Calculated properties

| Crystal | System | Theory | Remark | Standard Gibbs free energy change at 25 °C [kJ/mol] |
|---|---|---|---|---|
| aqueous conversion of [Y(C3H2O4)(H2O)5]⁺ (capped trigonal prismatic, singlet, ligand bound by 2 carboxyl O) to [Y(C3H2O4)(H2O)7]⁺ (square antiprismatic, singlet, ligand bound by 1 carboxyl O) | balanced by liquid water; ligand, in any protonation state: malonate | r2SCAN-D4/SMD//B3LYP-D4 with no outer waters | not checked against measurements | 7.1 |
| aqueous conversion of [Zn(C2H2O2S)(H2O)4] (octahedral, singlet, ligand bound by 1 carboxyl O and 1 thiol S) to [Zn(C2H2O2S)(H2O)3] (trigonal bipyramidal, singlet, ligand bound by 1 carboxyl O and 1 thiol S) | balanced by liquid water; ligand, in any protonation state: thioglycolate | ωB97M-V/SMD//B3LYP-D4 with no outer waters | not checked against measurements | -10.2 |